Calculated properties

When rhombohedral titanium dioxide (TiO2) [R-3m] is calculated with GLLB-SC (remark: doubtful), the hole eff. mass (directional harmonic avg.) is 1.705 m0. Experimentally, TiO2 (anatase, I41/amd) has a hole mass of 0.8 m_e (298 K).